{"formula": "Cu3Ga4PS6", "sg": "R3", "xc": "DFT (r2SCAN)", "net magnetic moment [μB per atom]": 0.00}
{"formula": "tetragonal NaMnAs", "sg": "P4/nmm", "xc": "DFT (r2SCAN)", "net magnetic moment [μB per atom]": 0.00}
{"formula": "orthorhombic Ge4Se3S", "sg": "Pmn21", "xc": "DFT (r2SCAN)", "net magnetic moment [μB per atom]": 0.00}
{"formula": "Ta2SbSe2", "sg": "P21/m", "xc": "r²SCAN+rVV10", "net magnetic moment [μB per atom]": 0.00}
{"formula": "tetragonal HgCd3Ge2Si2P8", "sg": "P-4", "xc": "DFT (r2SCAN)", "net magnetic moment [μB per atom]": 0.00}
{"formula": "rhombohedral Sr7Sn(BO3)6", "sg": "R-3", "xc": "hybrid DFT (HSE06)", "net magnetic moment [μB per atom]": 0.00}
{"formula": "Ge2As4S9F2", "sg": "C2/m", "xc": "HSE06+D3", "net magnetic moment [μB per atom]": 0.00}
{"formula": "tetragonal Cu2Mg7O9", "sg": "I4/mmm", "xc": "hybrid DFT (HSE06)", "remark": "the magnetic order is undecided", "net magnetic moment [μB per atom]": 0.00}
{"formula": "monoclinic Ni3ZnB2", "sg": "C2/m", "xc": "DFT (r2SCAN)", "net magnetic moment [μB per atom]": 0.00}
{"formula": "orthorhombic In16GeTe7S16", "sg": "Cmm2", "xc": "HSEsol", "net magnetic moment [μB per atom]": 0.00}
{"formula": "orthorhombic BaSrGeSi3", "sg": "Pnma", "xc": "DFT (r2SCAN)", "net magnetic moment [μB per atom]": 0.00}
{"formula": "tetragonal LiMgZnInO4", "sg": "I-4m2", "xc": "DFT (r2SCAN)", "net magnetic moment [μB per atom]": 0.00}
{"formula": "trigonal AlBPN", "sg": "P3m1", "xc": "hybrid DFT (HSE06)", "net magnetic moment [μB per atom]": 0.00}
{"formula": "rhombohedral KBa3CaB3N6", "sg": "R-3m", "xc": "hybrid DFT (HSE06)", "net magnetic moment [μB per atom]": 0.00}
{"formula": "Y3SnSe2", "sg": "P-3m1", "xc": "DFT (r2SCAN)", "net magnetic moment [μB per atom]": 0.00}
{"formula": "monoclinic In3AlN4", "sg": "Cm", "xc": "hybrid DFT (HSE06)", "net magnetic moment [μB per atom]": 0.00}